DFT results

Q: What does rev-vdW-DF2 give for the reaction AlH(CH3)2* → AlH(CH3)* + CH3* on Al/Sc-terminated Al3Sc(111) precovered with 2.5 Me-amd per nm² (2.03 nm² cell, Me-amd: N,N'-dimethylacetamidinate) (remark: this method missed its lab check on clean surfaces' barriers; the barrier may be too high, as the path starts above the reactants' lowest state; the surface itself rearranges; the layer rearranges into a higher form than its reference, and a lower one may exist)?
A: The E$_{TS}$ − E$_{IS}$, with the adsorbed reactant as initial state is 0.81 eV, the activation energy of the reverse reaction from the separately adsorbed products is 0.68 eV and the TS energy vs. gas-phase reactant is -0.82 eV.

Q: What does RPBE//rev-vdW-DF2 give for the reaction Mo(acac)3(g) + 3 BH3(g) → Mo(s) + 3 BH2OC(CH3)(CHC(CH3)(O))(g) + 3/2 H2(g) (acac: acetylacetonate) (remark: this method missed its lab check, putting depositions too far uphill)?
A: The reaction energy from total electronic energies is -4.39 eV, the free energy change of the reaction at 200 °C, 1 bar of each gas is -4.48 eV, the free energy change of the reaction at 300 °C, 1 bar of each gas is -4.52 eV and the free energy change of the reaction at 400 °C, 1 bar of each gas is -4.56 eV.

Q: What does HSE06 give for Ti on B's site in cubic BAs in F-43m (in its lowest form at each charge) (remark: not checked against measurements)?
A: The (0/-1) charge transition level above the VBM at -1.5% hydrostatic volume change is 1.347 eV, the (0/-1) charge transition level above the VBM at +1.5% hydrostatic volume change is 1.351 eV, the charge transition level ε(0/-1) relative to the VBM at -2% biaxial strain in the (001) plane, most favorable defect orientation is 1.325 eV, the charge transition level ε(0/-1) relative to the VBM at +2% biaxial strain in the (001) plane, most favorable defect orientation is 1.214 eV, the (0/-1) charge transition level above the VBM at -1% strain under uniaxial stress along [110], most favorable defect orientation is 1.303 eV and the (0/-1) charge transition level above the VBM at +1% strain under uniaxial stress along [110], most favorable defect orientation is 1.315 eV.

Q: What does HSE06 give for O vacancy in amorphous In–Zn–O with a cation ratio In:Zn of 1:3 (Fermi level at the conduction band edge, relative to ½O$_{2}$) (remark: a learned potential made the glass; not checked against measurements)?
A: The sample-to-sample standard deviation of the lowest-energy-site formation energy, charge state +2 is 0.31 eV.

Q: What does r²SCAN give for N on O's site in MgO in Fm-3m (net spin 2 μB at charge +1 and 1 μB at charge 0) (remark: from an extrapolated curve; such barriers missed their lab check, and real ones can be far lower)?
A: The classical barrier to hole trapping by the defect in charge state 0, from configuration-coordinate curves is 0.06 eV and the Marcus barrier for hole capture in charge state 0 is 0.07 eV.

Q: What does RPBE//r2SCAN+rVV10 give for the reaction O-H* + Si2Cl6 → O-Si(SiCl3)Cl2* + HCl (first ligand exchange; SiCl3 = trichlorosilyl) on bixbyite In$_{2}$O$_{3}$(111) ALD starting surface with 3.4 bridging hydroxyls (OH) per nm² (periodic surface cell, 1.78 nm²) (remark: r2SCAN+rVV10 missed its lab check on barriers; a more strongly bound state lies off this path; other bonds change too)?
A: The activation barrier relative to the adsorbed state is 0.64 eV.

Task: estimate the LAK on r2SCAN geometries result for 3C-SiC (F-43m) containing 3.0×10²¹ cm⁻³ of substitutional Tl_C (6.25% of the C sublattice) (periodic neutral impurities, r2SCAN lattice of the undoped host, spin-orbit coupling neglected) (remark: not checked against measurements; its carriers are neither clearly free nor bound; the valence band edge is ill-defined).
Answer: doping-induced valence-band-edge shift ΔE$_{v}$ for the lowest split component (majority spin) -0.586 eV, spectral weight w of the lowest-lying sublevel of the majority-spin valence-band edge 67 %, doping-induced shift of the second-lowest level of the split valence band edge (majority spin) 1.942 eV and majority-spin spectral weight carried by the second-lowest level arising from the splitting of the valence band maximum (VBM) 24 %

Task: estimate the ωB97X-D3(BJ) result for the gas-phase oxygen transfer Ir(hfac)(CO) + N2O → IrO(hfac)(CO) + N2 (hfac: hexafluoroacetylacetonate).
Answer: ΔS‡(298 K, 1 bar) relative to separated reactants on the singlet surface -141.0 J/(mol K) and ZPE(TS) − ΣZPE(isolated reactants) for the singlet path -5.9 kJ/mol

Task: estimate the RPBE//r2SCAN+rVV10 result for F/H-terminated GaN(10$\bar{1}$0) (F on every top Ga, H on every top N) in which 3.0 N nm⁻² have each been exchanged for 3 F (0.99 nm^2 surface supercell) (remark: a rebuilt layer, which a real surface needn't reach).
Answer: surface-modification-induced change in vacuum level relative to the electrostatic potential at the slab center 0.39 eV

Task: estimate the HSE06 ΔSCF on r2SCAN geometries result for a calcium–aluminum defect pair (CaHf–AlHf) in m-HfO$_{2}$ (charge -3, atom: Al with 6 O at 1.82 to 2.17 Å, part of the defect) (remark: such values missed their lab check, which had only other elements).
Answer: Al 2p core-level shift with respect to Al_Hf in the -1 charge state -0.70 eV

Q: What does r²SCAN give for the polar Pca2₁ phase of ZrO$_{2}$ with 6.25 cat.% Ga and compensating vacancies on 1.56% of O sites (uniform switching with polar-spacer interchange, (001) film, ε$_{biax}$ = -2%, one quasirandom Zr$_{30}$Ga$_{2}$O$_{63}$ cell) (remark: not checked against measurements; probably an upper bound)?
A: The ferroelectric switching barrier is 34.7 meV per formula unit.

Task: estimate the r²SCAN result for a vacancy–nitrogen defect pair (VIn–NP) in zinc blende InP (C3v-symmetric defect, net charge -3).
Answer: average N–In bond length (3 bonds of the defect N, 64-site supercell, single k-point) 2.114 Å and total spin magnetic moment 0 μB